Simulation summary

Compound & System & Functional & Remark & Result \\
\hline
a-InGaZnO (In:Ga:Zn = 2:1:1) & mean spectrum of 8 random O atoms, defect-free, quenched sample 8, 1 eV broadening, energy scale calibrated to ZnO's measured peak & r²SCAN with a full core hole & such values missed their lab check; a learned potential made the glass & photon energy at which the O K-edge absorption cross section first reaches 0.25 Mb 532.19 eV; centroid energy of the O K-edge absorption spectrum between 528 and 548 eV 538.48 eV; energy position E$_{max}$ of the only O K-edge XAS maximum 534.0 eV \\
amorphous In-Ga oxide (In:Ga = 1:5) & O atom (neighbours Ga at 1.84 Å (which has 5 O), Ga at 1.96 Å (5 O), Ga at 1.98 Å (5 O), Ga at 2.21 Å (5 O)), defect-free, quenched sample 8, 1 eV broadening, energy scale calibrated to ZnO's measured peak & r²SCAN with half a core hole & such values missed their lab check; a learned potential made the glass & photon energy at which the O K-edge absorption cross section first reaches 0.25 Mb 532.87 eV; centroid energy of the O K-edge absorption spectrum between 528 and 548 eV 539.76 eV; photon energy of the 1st of 3 absorption maxima at the oxygen K edge 534.9 eV; O K-edge absorption peak energy (2nd of 3 peaks) 539.7 eV; energy position of peak 3 of 3 in the O K-edge absorption spectrum 541.5 eV \\